First-principles data

With transition-state theory on r2SCAN+rVV10, we obtain for a single Bi adatom at an A step (with a square microfacet) of Cu(111) (remark: this method missed its lab check on barriers) a Γ<sub>edge</sub> per path for hops along the step foot at 25 °C of 6.9e+07 s⁻¹, a Γ<sub>edge</sub> per path for hops along the step foot at 100 °C of 5.2e+08 s⁻¹, a Γ<sub>edge</sub> per path for hops along the step foot at 250 °C of 5.2e+09 s⁻¹ and a Γ<sub>edge</sub> per path for hops along the step foot at 400 °C of 1.9e+10 s⁻¹.

Calculations on Bi adatom at a close-packed Ta(110) step with transition-state theory on PBEsol (remark: the same calculation in r2SCAN+rVV10 missed its lab check on barriers) yield a Γ<sub>edge</sub> per path for hops along the step foot at 25 °C of 5600 s⁻¹, a Γ<sub>edge</sub> per path for hops along the step foot at 100 °C of 280000 s⁻¹, a Γ<sub>edge</sub> per path for hops along the step foot at 250 °C of 2.4e+07 s⁻¹ and a Γ<sub>edge</sub> per path for hops along the step foot at 400 °C of 2.9e+08 s⁻¹.